At the GGA-PBEsol level, a neutral Zn vacancy (6-fold site) in Ba2Zn3In2 (C2/m) (28-atom cell) shows a density of states within about 0.4 eV of the Fermi level of 0.749 states/eV per atom.

At the mBEEF level, IrMoO5 (Amm2) (remark: doubtful: the average over energy may be far from the value at the Fermi level itself, and can even change the other way) shows a density of states within about 0.4 eV of the Fermi level of 0.311 states/eV per atom.

At the SCAN+rVV10 level, an Al_Ni^{0} center in Hf2NiAl3 (P63/mmc) (supercell of 36 atoms) shows a density of states within about 0.4 eV of the Fermi level of 0.729 states/eV per atom.

At the AM05 level, Ba3FeTa2O9 (P-3m1) shows a density of states within about 0.4 eV of the Fermi level of 0.200 states/eV per atom, a spin polarisation near the Fermi level of -99.97 % and a largest spin moment on one atom of 3.624 μB.

At the LDA level, titanium sesquioxide (Immm) shows a density of states within about 0.4 eV of the Fermi level of 0.508 states/eV per atom.

At the GGA-PBEsol level, La2Y3Pd2 (P-1) shows a density of states within about 0.4 eV of the Fermi level of 1.160 states/eV per atom.

At the r2SCAN+D3(BJ)-ATM level, a Vac_V^{0} center (15-fold site) in V3C (Pmmn) (supercell of 32 atoms) shows a density of states within about 0.4 eV of the Fermi level of 0.655 states/eV per atom.

At the GGA-PBEsol level, a V_Pd^{0} center (11-fold site) in ScPd5S (P4/mmm) (supercell of 28 atoms) shows a density of states within about 0.4 eV of the Fermi level of 0.411 states/eV per atom.